CsKAgP in P21/m | r²SCAN+rVV10 | zz component of the Cs electric-field-gradient tensor in its principal axis system: -7.33 ×10²¹ V/m² | EFG asymmetry parameter η at the Cs site: 0.59 | magnitude of the Cs quadrupole coupling constant: 0.608 MHz | highest ν<sub>NQR</sub>(Cs): 0.125 MHz | zz component of the K electric-field-gradient tensor in its principal axis system: 0.97 ×10²¹ V/m² | EFG asymmetry parameter η at the K site: 0.79
intermetallic BaZn<sub>9</sub>Al<sub>2</sub> in I4<sub>1</sub>/amd | DFT (r2SCAN) | magnitude of the Al quadrupole coupling constant: 5.22 MHz | highest ν<sub>NQR</sub>(Al): 1.44 MHz
FeSe<sub>2</sub>O<sub>6</sub> in P2<sub>1</sub>/c | r²SCAN+U shifted to the HSE06 gap | calculated absorption onset energy minus bandgap: 0.24 eV | photon energy at which the direct absorption coefficient reaches 10 μm⁻¹: 1.44 eV | 589 nm absorption coefficient due to k-conserving transitions: 16 per μm | η<sub>max</sub> of an ideal 0.5 μm thick solar cell (direct transitions only): 26.0 %
Hf in Cmcm | DFT (r2SCAN) | d<sub>NN</sub>(Hf–Hf): 2.89 Å
intermetallic Cd<sub>2</sub>InBi<sub>5</sub> in Cm | r²SCAN+rVV10 | average net Bader charge per Cd atom: 0.13 e | average net Bader charge per In atom: 0.20 e | average net Bader charge per Bi atom: -0.09 e
intermetallic Y<sub>4</sub>Ru<sub>3</sub>Pd in P4/mmm | DFT (r2SCAN) | formation energy from the elements: -0.5 eV/atom
intermetallic Sc<sub>3</sub>ZrZn<sub>4</sub> in P4/mmm | DFT (r2SCAN) | imaginary part of the interband dielectric function at 0.5 eV: 30 | imaginary part of the interband dielectric function at 0.75 eV: 12 | imaginary part of the interband dielectric function at 1 eV: 14 | imaginary part of the interband dielectric function at 1.25 eV: 20 | imaginary part of the interband dielectric function at 1.5 eV: 22 | imaginary part of the interband dielectric function at 2 eV: 20
CrU<sub>2</sub>S<sub>6</sub> (chromium uranium sulfide) in P2<sub>1</sub>/c | DFT (r2SCAN) | average net Bader charge per Cr atom: 1.36 e | average net Bader charge per U atom: 2.16 e | average net Bader charge per S atom: -0.95 e
Cd<sub>2</sub>AuPuO<sub>6</sub> (cadmium gold plutonium oxide) in C2/m | r²SCAN+U | energy above the hull (EAH): 42 meV/atom | volumetric mass density: 8.51 g/cm³
Ag<sub>2</sub>Te<sub>3</sub>Se<sub>4</sub> in C2/c | hybrid DFT (HSE06) | calculated E<sub>g</sub> (with SOC): 0.00 eV
intermetallic Ti<sub>3</sub>Mo<sub>3</sub>Ga<sub>2</sub> in Pmm2 | DFT (r2SCAN) | mean Bader basin volume V<sub>Bader</sub> of Ti: 11.2 Å3 | mean Bader basin volume V<sub>Bader</sub> of Mo: 18.6 Å3 | mean Bader basin volume V<sub>Bader</sub> of Ga: 17.3 Å3
BaMgGa in Pnma | DFT (r2SCAN) | calculated band gap E<sub>g</sub>: 0.0 eV